First-principles data

DFT-r2SCAN predicts that monoclinic Nb4NiRu5 in C2/m, no. 12 has a free-carrier plasma frequency of 2.91 eV, an rms Fermi velocity ⟨v_F²⟩^(1/2) of 3.10 ×10⁵ m/s, a ρλ of 20.3 ×10⁻¹⁶ Ω m², a lowest Drude plasma frequency of 2.37 eV, a maximum plasma energy ħω_p of 3.53 eV and a figure of merit ρλ along the optimal transport axis of 14.4 ×10⁻¹⁶ Ω m².